## Ni₂Ru₅Ge₄ (space group P3m1)
MACE-MPA-0 (machine-learned potential) results
mean atomic volume: 14.1 Å3/atom